Simulation summary

- tetragonal SrC2 in I4/mmm, (110) surface, 5.8 Å film: PBE ionization potential 4.6 eV
- (11-20) AlGaP2 surface in P3m1, 3.8 Å film: r²SCAN surface energy γ 0.7 J/m^2
- (10-10) Co2PdSi6 surface in P-3m1, 6.5 Å film: PBEsol near-Fermi-level density of states (DOS, window half-width ≈ 0.2 eV) 0.479 states/eV per atom
- SnCaF2I2 in P4mm: rev-vdW-DF2 computed direct band gap 2.191 eV
- (110) zinc-blende CdSe surface in F-43m, 11.0 Å film: PBE+D3(BJ) (remark: doubtful: it includes the strain energy of another functional's geometry) surface energy γ 0.4 J/m^2
- Ti2ZrN3 in I4/mmm, neutral titanium on the zirconium site, 30-atom cell: PBEsol average outward movement of the atoms coordinating the defect site -0.059 Å, maximum host-atom displacement 0.060 Å
- CuBiOTe in P4/nmm, (100) surface, 4.1 Å film: PBE near-Fermi-level density of states (DOS, window half-width ≈ 0.2 eV) 0.140 states/eV per atom
- ZrSSe in P-3m1: LDA cell volume per atom 22 Å^3/atom
- (110) fluorite-type Al2Pt surface in Fm-3m, 12.6 Å film: PET-MAD-S 1.6 (machine-learned potential) surface energy γ 1.4 J/m^2
- rock-salt MgSe in Fm-3m, (110) surface, 7.8 Å film: WC (remark: doubtful: it includes the strain energy of another functional's geometry) surface energy γ 0.8 J/m^2
- WSiC2 in P3m1: PBEsol E_f 0.3 eV atom⁻¹
- (010) MoW2GeSi5 surface in Fmm2, 20.4 Å film: LDA ⟨dNN⟩ 2.550 Å, distance between the top and bottom atomic planes of the slab 18.30 Å, minimum atomic pair distance r_min 2.490 Å
- (11-20) CrNaSSe surface in R3m, 5.5 Å film: LDA max. atomic spin moment ms 3.115 μB
- Ga3TlGe4Te4 in Cm, 2D slab, 1 layer: PBE+D3(BJ) computed direct band gap 0.424 eV
- tetrataenite (FeNi), (101)-oriented surface, 10.1 Å film: PBEsol net spin moment 1.6 μB per atom
- PtPdSe2S2 in P21/c, (001) surface, 5.6 Å film: TPSS (remark: doubtful: it includes the strain energy of another functional's geometry) surface energy γ 0.3 J/m^2
- Al4Zr2C5 in R-3m, neutral C vacancy (next to 5 Al), 33-atom cell, from the pure elements: PET-MAD-S 1.6 (machine-learned potential) defect formation enthalpy ΔHf 0.7 eV
- α-Bi2Se3, 2D slab, 2 layers: PBE+D3(BJ) ionization potential 5.6 eV
- (010) SnGeSeTe surface in R3m, 4.2 Å film: PW91 ionization potential 4.8 eV
- zinc-blende InSb in F-43m, (110) surface, 9.2 Å film: LAK (remark: doubtful: it includes the strain energy of another functional's geometry) surface energy γ 0.4 J/m^2
- GaIn3Sb4 in P-43m: SevenNet-l3i5 (machine-learned potential) cell volume per atom 35 Å^3/atom
- CdSrGeTe4, (100) slab, about 13 Å thick (on the ordered crystal's own axes), with Se for the outermost Te: LDA ionization potential 5.6 eV
- AlN, carbon dopant on a nitrogen site, 1 in 18: HSE06@PBE computed largest spacing between adjacent energy levels near the Fermi level 3.534 eV, computed occupied-unoccupied gap 1.296 eV, net spin magnetization integrated over the cell 1 μB, max. atomic spin moment ms 0.175 μB; vs measured: undoped AlN (2H, P63mc): band gap 6.2 eV (direct)
- GaBNP in P3m1: PBE max. Γ phonon freq. (computed cell) 857.8 cm^-1